DFT results

With PBEsol, we obtain for a Pb-on-Ge substitution in post-perovskite magnesium metagermanate (1 in 6) a substitution energy of 3.58 eV.
Calculations on a Ru-on-Os substitution in osmium monosilicide (space group No. 221) (1 in 16) with HSE06 yield a substitution energy of -0.72 eV.
Calculations on a Fe-on-Al substitution in YIrAl<sub>4</sub>Si<sub>2</sub> (space group No. 123) (1 in 16) with HSE06 (remark: doubtful: it includes the strain energy of another functional's geometry) yield a substitution energy of 0.16 eV.
With PBEsol, we obtain for a Zn-on-In substitution in Pt<sub>4</sub>In (space group No. 15) (1 in 6) (remark: doubtful: it relaxed to a cell whose proportions differ from the given one's by over 8%) a substitution energy of 0.33 eV.
Calculations on a S-on-O substitution in Sr<sub>2</sub>Ti<sub>2</sub>AsSbOF<sub>2</sub> (space group No. 107) (1 in 4) with MACE-MPA-0 (machine-learned potential) yield a substitution energy of 3.65 eV.
With PET-OMAD-S (machine-learned potential), we obtain for a Lu-on-Y substitution in YRhPtSi<sub>2</sub> (space group No. 67) (1 in 6) a substitution energy of 0.54 eV.
With r2SCAN, we obtain for O substituting for F (site 1 of 3) in NiBiF5 (space group C2/c) (1 in 20) (remark: not the ground state) a substitution energy of 2.63 eV.
Calculations on a Cd-on-Ga substitution (site 1 of 5) in Ga<sub>5</sub>AlN<sub>5</sub>As (space group No. 156) (1 in 20) with MACE-MPA-0+D3(BJ) (machine-learned potential) yield a substitution energy of 2.27 eV.
With HSE06, we obtain for an As-on-Te substitution (next to 6 Pb) in PbSnSeTe (space group No. 166) (1 in 8) (remark: doubtful) a substitution energy of 1.25 eV.
Calculations on a Fe-on-Ni substitution in La<sub>2</sub>YNi (space group No. 99) (1 in 8) with r²SCAN+rVV10 yield a substitution energy of 1.57 eV.
With LDA, we obtain for an As-on-Se substitution in ordered Sb<sub>2</sub>Se<sub>0.5</sub>Te<sub>2.5</sub> (space group No. 160) (1 in 4) a substitution energy of 0.61 eV.
With LDA, we obtain for a Re-on-Ta substitution in wolframite indium tantalate (1 in 4) (remark: doubtful: it includes the strain energy of another functional's geometry) a substitution energy of 6.07 eV.